{"compound": "AuCuIn", "space_group": "Cmcm", "system": "+2% biaxial strain in the (001) plane", "method": "PBE", "calculated electronic band gap [eV]": 0.0}
{"compound": "4H-zinc sulphide", "space_group": "#186", "system": "+1.6% biaxial strain in the (10-10) plane", "method": "GW (G₀W₀@PBE)", "calculated electronic band gap [eV]": 3.2, "expt.": "unstrained ZnS (4H, P63mc): band gap 3.85 eV"}
{"compound": "cubic PTO", "system": "at 4 GPa", "method": "GW (G₀W₀@PBE)", "calculated minimum direct energy gap [eV]": 3.073}
{"compound": "CuHg3S4", "space_group": "#25", "method": "PBE", "mean density of states in a window of roughly ±0.2 eV centred on E_F [states/eV per atom]": 0.401}
{"compound": "As4La4OZn", "space_group": "#215", "system": "-1.5% biaxial strain in the (001) plane", "method": "PBEsol", "cell volume per atom [Å³ per atom]": 24}
{"compound": "MgPt", "space_group": "#198", "method": "r2SCAN", "cell parameter a [Å]": 5.040, "ρ [g/cc]": 11.39, "average nearest-neighbor distance [Å]": 2.645, "shortest interatomic distance involving Pt [Å]": 2.645, "expt.": "a = 4.863 Å (FeSi type (B20))"}
{"compound": "Ca3Mg3N4", "space_group": "#10", "method": "r2SCAN", "remark": "doubtful", "hole conductivity effective mass (directional harmonic mean) [mₑ]": 1.778}
{"compound": "MgCdNi4O8", "space_group": "F-43m", "method": "LDA", "mean density of states in a window of roughly ±0.4 eV centred on E_F [states/eV per atom]": 0.607, "spin polarization near the Fermi level [%]": 53.88, "largest atomic spin magnetic moment [Bohr magnetons]": 0.620}
{"compound": "BaSrHf2O6", "space_group": "Fm-3m", "method": "PET-OMAD-S (machine-learned potential)", "cell volume per atom [Å³ per atom]": 14}
{"compound": "H3KMn", "space_group": "#221", "system": "spins ferromagnetic", "method": "PBE", "remark": "doubtful: it includes the strain energy of another functional's geometry", "E_form [eV per atom]": 0.0}
{"compound": "cooperite (platinum monosulfide)", "system": "-2% biaxial strain in the (001) plane", "method": "PBEsol", "out-of-plane strain ε_⊥ for the (001) orientation [%]": 1.756}
{"compound": "O6RuSr2Zr", "space_group": "#87", "system": "on the lattice of Sr2HfZrO6", "method": "r2SCAN", "total magnetic moment per atom [μ_B/atom]": 0.2}